Computed values

Within r2SCAN meta-GGA, hexagonal ErAuSn [#186] is found to have a Bader partial charge averaged over Er sites of 1.64 e, a Bader partial charge averaged over Au sites of -1.38 e and a Bader partial charge averaged over Sn sites of -0.26 e.

Within r2SCAN meta-GGA, trigonal Ca3Pd2Zn2P4 [#164] is found to have a Bader partial charge averaged over Ca sites of 1.45 e, a Bader partial charge averaged over Pd sites of -0.58 e, a Bader partial charge averaged over Zn sites of 0.63 e and a Bader partial charge averaged over P sites of -1.11 e.

tetragonal LaNiGe3 [#107] was studied in r2SCAN meta-GGA, where its Bader partial charge averaged over La sites equals 1.54 e, its Bader partial charge averaged over Ni sites equals -0.43 e and its Bader partial charge averaged over Ge sites equals -0.37 e.

Within r2SCAN+U, monoclinic Ba(VO)2(HSeO3)2(SeO3)2 [#14] is found to have a Bader partial charge averaged over Ba sites of 1.71 e, a Bader partial charge averaged over V sites of 2.15 e, a Bader partial charge averaged over H sites of 0.65 e, a Bader partial charge averaged over Se sites of 2.11 e and a Bader partial charge averaged over O sites of -1.12 e.

Within r2SCAN meta-GGA, orthorhombic LaCuAsP [#44] is found to have a Bader partial charge averaged over La sites of 1.63 e, a Bader partial charge averaged over Cu sites of 0.03 e, a Bader partial charge averaged over As sites of -0.76 e and a Bader partial charge averaged over P sites of -0.90 e.

Within r2SCAN meta-GGA, CrW2TeO12 [P1] is found to have a Bader partial charge averaged over Cr sites of 2.28 e, a Bader partial charge averaged over W sites of 3.15 e, a Bader partial charge averaged over Te sites of 3.61 e and a Bader partial charge averaged over O sites of -1.02 e.

Within r2SCAN+rVV10, monoclinic PtGeS4 [#10] is found to have a Bader partial charge averaged over Pt sites of 0.55 e, a Bader partial charge averaged over Ge sites of 1.40 e and a Bader partial charge averaged over S sites of -0.49 e.

orthorhombic Mg2Ag7Al2 [#44] was studied in r2SCAN meta-GGA, where its Bader partial charge averaged over Mg sites equals 1.58 e, its Bader partial charge averaged over Ag sites equals -0.74 e and its Bader partial charge averaged over Al sites equals 1.01 e.

orthorhombic Ca2Au3Ga4 [#64] was studied in r2SCAN meta-GGA, where its Bader partial charge averaged over Ca sites equals 1.39 e, its Bader partial charge averaged over Au sites equals -1.05 e and its Bader partial charge averaged over Ga sites equals 0.10 e.

Within r2SCAN meta-GGA, V4AlC2 [Cmcm] is found to have a Bader partial charge averaged over V sites of 0.96 e, a Bader partial charge averaged over Al sites of -0.23 e and a Bader partial charge averaged over C sites of -1.80 e.

triclinic C8H5NO2 [#2] was studied in r2SCAN+rVV10, where its Bader partial charge averaged over C sites equals 0.32 e, its Bader partial charge averaged over H sites equals 0.23 e, its Bader partial charge averaged over O sites equals -1.20 e and its Bader partial charge averaged over N sites equals -1.28 e.

Within r2SCAN meta-GGA, MgPdCuGe [F-43m] is found to have a Bader partial charge averaged over Mg sites of 1.62 e, a Bader partial charge averaged over Pd sites of -1.03 e, a Bader partial charge averaged over Cu sites of -0.29 e and a Bader partial charge averaged over Ge sites of -0.30 e.

tetragonal Mg2PdPt [#139] was studied in r2SCAN meta-GGA, where its Bader partial charge averaged over Mg sites equals 1.60 e, its Bader partial charge averaged over Pd sites equals -1.20 e and its Bader partial charge averaged over Pt sites equals -2.01 e.

Within r2SCAN meta-GGA, tetragonal V5Si3 [#140] is found to have a Bader partial charge averaged over V sites of 0.76 e and a Bader partial charge averaged over Si sites of -1.27 e.

orthorhombic RuPt2 [#71] was studied in r2SCAN meta-GGA, where its Bader partial charge averaged over Ru sites equals 0.46 e and its Bader partial charge averaged over Pt sites equals -0.23 e.

Within r2SCAN meta-GGA, tetragonal Sc5Rh4Si10 [#127] is found to have a Bader partial charge averaged over Sc sites of 1.60 e, a Bader partial charge averaged over Rh sites of -1.73 e and a Bader partial charge averaged over Si sites of -0.11 e.

monoclinic RbTl2WF6 [#12] was studied in r2SCAN+U, where its Bader partial charge averaged over Rb sites equals 0.91 e, its Bader partial charge averaged over Tl sites equals 0.87 e, its Bader partial charge averaged over W sites equals 2.19 e and its Bader partial charge averaged over F sites equals -0.81 e.

Within r2SCAN meta-GGA, IrPdZn5 [P4/mmm] is found to have a Bader partial charge averaged over Ir sites of -1.15 e, a Bader partial charge averaged over Pd sites of -0.67 e and a Bader partial charge averaged over Zn sites of 0.36 e.

Within r2SCAN+rVV10, C12H14O2S [P21] is found to have a Bader partial charge averaged over C sites of 0.04 e, a Bader partial charge averaged over H sites of 0.05 e, a Bader partial charge averaged over O sites of -1.26 e and a Bader partial charge averaged over S sites of 1.32 e.

Within r2SCAN meta-GGA, Y2Pd2Ag [P4/mbm] is found to have a Bader partial charge averaged over Y sites of 1.72 e, a Bader partial charge averaged over Pd sites of -1.40 e and a Bader partial charge averaged over Ag sites of -0.65 e.

monoclinic RhBi2 [#12] was studied in r2SCAN+rVV10, where its Bader partial charge averaged over Rh sites equals -0.60 e and its Bader partial charge averaged over Bi sites equals 0.30 e.

Rb3Ac(BO3)2 [P-3m1] was studied in r2SCAN meta-GGA, where its Bader partial charge averaged over Rb sites equals 0.85 e, its Bader partial charge averaged over Ac sites equals 2.32 e, its Bader partial charge averaged over B sites equals 2.39 e and its Bader partial charge averaged over O sites equals -1.61 e.

rhombohedral Rb3K3PuI8 [#166] was studied in r2SCAN+U, where its Bader partial charge averaged over Rb sites equals 0.83 e, its Bader partial charge averaged over K sites equals 0.84 e, its Bader partial charge averaged over Pu sites equals 1.43 e and its Bader partial charge averaged over I sites equals -0.81 e.

TiRhPtSn [I-4m2] was studied in r2SCAN meta-GGA, where its Bader partial charge averaged over Ti sites equals 1.46 e, its Bader partial charge averaged over Rh sites equals -0.73 e, its Bader partial charge averaged over Pt sites equals -1.18 e and its Bader partial charge averaged over Sn sites equals 0.44 e.

Within r2SCAN+rVV10, rhombohedral TaSe2 [#166] is found to have a Bader partial charge averaged over Ta sites of 1.72 e and a Bader partial charge averaged over Se sites of -0.86 e.

Within r2SCAN+rVV10, KLiBiCl5 [C2/c] is found to have a Bader partial charge averaged over K sites of 0.88 e, a Bader partial charge averaged over Li sites of 0.90 e, a Bader partial charge averaged over Bi sites of 1.78 e and a Bader partial charge averaged over Cl sites of -0.71 e.

Within r2SCAN+U, rhombohedral Ba4LuMn3O12 [#166] is found to have a Bader partial charge averaged over Ba sites of 1.61 e, a Bader partial charge averaged over Lu sites of 2.20 e, a Bader partial charge averaged over Mn sites of 1.97 e and a Bader partial charge averaged over O sites of -1.21 e.

Within r2SCAN meta-GGA, tetragonal CaPt4Ge2 [#136] is found to have a Bader partial charge averaged over Ca sites of 1.45 e, a Bader partial charge averaged over Pt sites of -0.61 e and a Bader partial charge averaged over Ge sites of 0.50 e.

orthorhombic Ni5Al2Si [#55] was studied in r2SCAN meta-GGA, where its Bader partial charge averaged over Ni sites equals -0.88 e, its Bader partial charge averaged over Al sites equals 2.02 e and its Bader partial charge averaged over Si sites equals 0.34 e.

Ca3Al4Si2 [P-62m] was studied in r2SCAN meta-GGA, where its Bader partial charge averaged over Ca sites equals 1.31 e, its Bader partial charge averaged over Al sites equals 0.10 e and its Bader partial charge averaged over Si sites equals -2.16 e.

Within r2SCAN meta-GGA, tetragonal Ba5InGe2 [#140] is found to have a Bader partial charge averaged over Ba sites of 1.05 e, a Bader partial charge averaged over In sites of -1.98 e and a Bader partial charge averaged over Ge sites of -1.64 e.

rhombohedral LaFe12B6 [#166] was studied in r2SCAN meta-GGA, where its Bader partial charge averaged over La sites equals 1.54 e, its Bader partial charge averaged over Fe sites equals 0.27 e and its Bader partial charge averaged over B sites equals -0.80 e.